{"formula": "AlSiO3", "sg": "P-31m, no. 162", "case": "+0.5% biaxial strain in the (0001) plane", "xc": "DFT-PBEsol", "me* [m₀]": 1.04}
{"formula": "C7H8N4Te", "sg": "P21", "case": "-3% biaxial strain in the (010) plane", "xc": "rVV10", "remark": "doubtful", "me* [m₀]": 3.90}
{"formula": "LaSH", "sg": "P-6m2, no. 187", "case": "at 12 GPa", "xc": "TASK", "me* [m₀]": 0.39}
{"formula": "Ag2AlGaS4", "sg": "I-4", "xc": "DFT-PBEsol", "me* [m₀]": 0.18}
{"formula": "SrHOCl", "sg": "P6_3mc, no. 186", "case": "+2.25% biaxial strain in the (11-20) plane, other dimensions held", "xc": "DFT-r2SCAN", "me* [m₀]": 0.42}
{"formula": "Pb3Zn2S5", "sg": "I4/mmm, no. 139", "xc": "DFT (LDA)", "remark": "doubtful: the gap is so narrow that the bands may be inverted", "me* [m₀]": 0.22}
{"formula": "C6H11NO2", "sg": "Pna21", "case": "at 4 GPa", "xc": "r2SCAN+D3(BJ)", "me* [m₀]": 1.88}
{"formula": "Ag3SO4F", "sg": "P-43m, no. 215", "case": "-2.4% biaxial strain in the (001) plane", "xc": "DFT-HSE06", "me* [m₀]": 0.45}
{"formula": "C5H5BrClN", "sg": "Pca2_1, no. 29", "case": "at 2 GPa", "xc": "HSE06+D3(BJ)", "remark": "doubtful: the cell isn't fully relaxed", "me* [m₀]": 2.51}
{"formula": "C5H4I2OS2", "sg": "C2/c, no. 15", "xc": "r2SCAN+D3(BJ)-ATM", "me* [m₀]": 1.02}
{"formula": "Pb3Cd2Se5", "sg": "R-3m, no. 166", "case": "+2% uniaxial strain along [11-20], other dimensions held", "xc": "DFT-r2SCAN", "me* [m₀]": 0.20}
{"formula": "C10H10Br2N2", "sg": "P-1, no. 2", "xc": "rVV10", "me* [m₀]": 2.24}
{"formula": "C10H6B2F4N4", "sg": "C2/m, no. 12", "case": "at 2 GPa", "xc": "r2SCAN+rVV10", "me* [m₀]": 3.44}
{"formula": "LuScO3", "sg": "R3c, no. 161", "xc": "DFT-r2SCAN", "remark": "doubtful: two programs disagree under PBEsol", "me* [m₀]": 2.08}
{"formula": "V2OH2F2", "sg": "C2/c", "case": "+2.4% shear strain between [010] and [001]", "xc": "DFT-r2SCAN", "remark": "doubtful", "me* [m₀]": 4.65}
{"formula": "C6H6Br2As2O", "sg": "P-1, no. 2", "xc": "SOGGA11", "remark": "doubtful", "me* [m₀]": 2.16}